Simulation summary

## a-InGaZnO4, O atom (bonded to 2 In, 1 Ga and 1 Zn; to 1 In, 1 Ga and 1 Zn without the defect; 3.55 Å from the defect) at an O vacancy holding one H (charge +1; as H on metal; the missing O was bonded to 1 In and 3 Zn; nearest metals Zn at 1.9 Å, Zn at 2.0 Å, In at 2.0 Å, Zn at 2.8 Å and Zn at 3.3 Å)
r2SCAN results
remark: such values missed their lab check; a learned potential made the glass; includes a lasting rearrangement of the glass
oxygen-17 quadrupolar coupling C_Q: -3.13 MHz
quadrupolar asymmetry: 0.77